Compound & Case & Functional & Remark & Result \\
\hline
Cu substituting for Ti at the Σ13 (510)[001] symmetric tilt grain boundary in rock-salt TiN & one solute atom per 0.91 nm² & DFT (PBEsol) & not checked against measurements & Rice-Wang change in work of separation per solute atom, solute left in its as-cleaved position (negative if embrittling) 0.29 eV \\
Ge segregated at the Σ5 (310)[001] symmetric tilt grain boundary in fcc Rh & 1 solute atom per 0.91 nm² & DFT (PBEsol) & only its sign in r2SCAN was checked against measurements & Rice-Wang change in work of separation per solute atom, solute left in its as-cleaved position (negative if embrittling) -0.91 eV \\
Ta substituting for Si at the (131) twin boundary in C54 TiSi2 & one solute atom per 0.73 nm², with a the shortest axis and c the longest & RPBE & not checked against measurements & Rice-Wang change in work of separation per solute atom, solute left in its as-cleaved position (negative if embrittling) 0.12 eV \\
Cu substituting for Si at the coincidence interface of Si-terminated CoSi2(111) with N-terminated wurtzite AlN(000-1) & one solute atom per 1.10 nm², matched at 9:13 surface cells, rotated by 13.9°, AlN strained by 0.7% and 0.7% & DFT (PBEsol) & the same calculation in r2SCAN missed its lab check; an idealized interface, with no sites tried inside the AlN; the conductor would break within itself first & Δ(2γ_int) per solute atom in the Rice-Wang model, solute on the CoSi$_{2}$ fracture surface (negative = embrittling) 0.83 eV \\
Ru at the Cu(111)/W(110) coincidence interface & A = 1.11 nm² per solute, coincidence lattice of 10:8 surface meshes, azimuthal rotation 5.3°, W strained by -0.3% and -2.3% & r2SCAN meta-GGA & this method missed its lab check; an idealized interface, with no sites tried inside the W; the conductor would break within itself first & Rice-Wang ΔW$_{sep}$ per solute, solute retained on the cleaved W surface (< 0 embrittling) 0.02 eV; change in work of separation per area for cleavage that leaves the solute on tungsten 0.00 J m⁻² \\
hydrogen incorporated interstitially at the coincidence phase boundary between (001)-oriented TiSi$_{2}$ in the C54 structure and N-terminated, (111)-oriented TiN & solute coverage of one atom per 1.38 nm², surface unit cells matched 7:19, relative rotation 4.2°, -3.1% and -3.6% strain on TiN, a < b < c setting & r2SCAN meta-GGA & this method missed its lab check; an idealized interface, with no sites tried inside the TiN; the fracture surfaces are metastable; the host has moments that may be an artifact; the conductor would break within itself first & Δ(2γ_int) per solute atom in the Rice-Wang model, solute on the TiSi$_{2}$ fracture surface (negative = embrittling) -1.29 eV; areal change in work of separation caused by the solute (negative if embrittling), solute on the TiSi$_{2}$ fracture surface -0.15 J m⁻² \\
interstitial N at the coincidence interface of Pnma NiSi(010) with Ta-terminated WC-type TaN(0001) & solute coverage 1 atom per 1.42 nm², 5:19 coincidence cell, 7.4° rotation, TaN strained 3.5% and -3% & RPBE & the same calculation in r2SCAN missed its lab check; an idealized interface, with no sites tried inside the TaN; the conductor would break within itself first & Δ(2γ_int) per solute atom in the Rice-Wang model, solute on the TaN fracture surface (negative = embrittling) -1.68 eV \\
Pt segregated at the Σ9 (221)[1-10] symmetric tilt grain boundary in bcc Mo & 1 solute atom per 0.89 nm² & RPBE & only its sign in r2SCAN was checked against measurements & Rice-Wang change in work of separation per solute atom, solute at its most stable site on either fracture surface (negative if embrittling) -0.13 eV \\
Ru replacing Al at the coincidence heterointerface of Al$_{3}$Sc(111) and the N-terminated (111) face of TiN & solute coverage 1 atom per 0.87 nm², 1:4 coincidence cell, 0° rotation, TiN strained -3.4% and -3.4% & DFT (PBEsol) & the same calculation in r2SCAN missed its lab check; an idealized interface, with no sites tried inside the TiN; the conductor would break within itself first & Δ(2γ_int) per solute atom in the Rice-Wang model, solute on the Al$_{3}$Sc fracture surface (negative = embrittling) 0.55 eV \\
grain-boundary Ag in bcc W, S3 (111)[1-10] symmetric tilt boundary & 1 solute atom per 0.70 nm² & DFT (PBEsol) & only its sign in r2SCAN was checked against measurements & Rice-Wang change in work of separation per solute atom, solute at its most stable site on either fracture surface (negative if embrittling) -1.46 eV \\
Mn substituting for Sc at the coincidence interface of Al$_{3}$Sc(111) with two sheets of graphene & one solute atom per 0.87 nm², matched at 3:16 surface cells, rotated by 30°, graphene strained by 1.8% and 1.8% & rev-vdW-DF2 & the same calculation in r2SCAN missed its lab check; an idealized interface, with no sites tried inside the graphene & Δ(2γ_int) per solute atom in the Rice-Wang model, solute on the Al$_{3}$Sc fracture surface (negative = embrittling) 0.00 eV \\
interstitial H in the Σ5 (310)[001] symmetric tilt GB of CaF2-structured CoSi$_{2}$ & 1 solute atom per 0.89 nm² & DFT (PBEsol) & not checked against measurements; the fracture surfaces are metastable & Rice-Wang change in work of separation per solute atom, solute at its most stable site on either fracture surface (negative if embrittling) -0.73 eV \\
Ti at the coincidence interface of Ir(111) with Ti(0001) & A = 1.02 nm² per solute, coincidence lattice of 16:13 surface meshes, azimuthal rotation 13.9°, Ti strained by 2.7% and 2.7% & r2SCAN meta-GGA & this method missed its lab check; an idealized interface, with no sites tried inside the Ti; the interface's composition is only metastable; the conductor would break within itself first & Rice-Wang ΔW$_{sep}$ per solute, solute retained on the cleaved Ti surface (< 0 embrittling) 3.54 eV; change in work of separation per area for cleavage that leaves the solute on titanium 0.55 J m⁻² \\
substitutional Co on a Mo site at the tetragonal MoSi$_{2}$(110)/β-Si$_{3}$N$_{4}$(0001) coincidence interface & solute coverage 1 atom per 0.53 nm², 3:1 coincidence cell, 29.9° rotation, Si$_{3}$N$_{4}$ strained 3.1% and 2.8% & DFT (PBEsol) & the same calculation in r2SCAN missed its lab check; an idealized interface, with no sites tried inside the Si3N4; the fracture surfaces are metastable & Δ(2γ_int) per solute atom in the Rice-Wang model, solute on the MoSi$_{2}$ fracture surface (negative = embrittling) 0.48 eV \\
Mn on the Si site at the (101) twin boundary in MnP-type NiSi & 1 solute atom per 1.01 nm² & DFT (PBEsol) & not checked against measurements; the fracture surfaces are metastable & Rice-Wang change in work of separation per solute atom, solute at its most stable site on either fracture surface (negative if embrittling) 0.20 eV \\
Cu substituting for Ni at the coincidence interface of NiAl(110) with N-terminated wurtzite AlN(000-1) & one solute atom per 0.93 nm², matched at 8:11 surface cells, rotated by 12.4°, AlN strained by 3.7% and -2.7% & r2SCAN meta-GGA & this method missed its lab check; an idealized interface, with no sites tried inside the AlN; the conductor would break within itself first & Δ(2γ_int) per solute atom in the Rice-Wang model, solute on the NiAl fracture surface (negative = embrittling) -0.08 eV; areal change in work of separation caused by the solute (negative if embrittling), solute on the NiAl fracture surface -0.01 J m⁻² \\